Within r2SCAN, YPtCu4 (space group F-43m) is found to have a density of 10.45 g/cm³, a cohesive energy of 4.64 eV/atom and a states at Fermi level of 0.67 per eV per atom.
Y2ReFe3 intermetallic (space group P6_3/mmc) was studied in r2SCAN, where its density equals 8.50 g/cm³, its energy above competing phases equals 100 meV/atom, its cohesive energy equals 4.93 eV/atom and its states at Fermi level equals 0.93 per eV per atom.
Within r2SCAN+U, Sr3Co2RuO9 (strontium cobalt ruthenium oxide) (space group C2) is found to have a density of 5.80 g/cm³, an energy above competing phases of 25 meV/atom and a states at Fermi level of 0.39 per eV per atom.
Within r2SCAN+U, TiRuO4 (titanium ruthenium oxide) (space group Cc) is found to have a density of 5.58 g/cm³ and an energy above competing phases of 40 meV/atom.
Within r2SCAN, FeRhAl2 (space group I4/mmm) is found to have a density of 6.82 g/cm³, an energy above competing phases of 30 meV/atom, a cohesive energy of 5.00 eV/atom and a states at Fermi level of 0.22 per eV per atom.
Gd3Ni2Pb (space group Pnma) was studied in r2SCAN, where its density equals 8.92 g/cm³, its energy above competing phases equals 154 meV/atom, its cohesive energy equals 4.37 eV/atom and its states at Fermi level equals 0.71 per eV per atom.
Fe2P (diiron phosphide) (space group P-62m) was studied in r2SCAN, where its density equals 7.21 g/cm³, its energy above competing phases equals 19 meV/atom, its cohesive energy equals 4.54 eV/atom and its states at Fermi level equals 0.44 per eV per atom. When Fe2P (P-62m) is measured, the density is 6.9 g/cm³ (hexagonal, theoretical density).
Within r2SCAN, MoC (molybdenum monocarbide) (space group P4_2mc) is found to have a density of 8.67 g/cm³, an energy above competing phases of 21 meV/atom, a cohesive energy of 6.76 eV/atom and a states at Fermi level of 0.17 per eV per atom. When MoC (phase not stated) is measured, the density is 9.15 g/cm³ (298 K).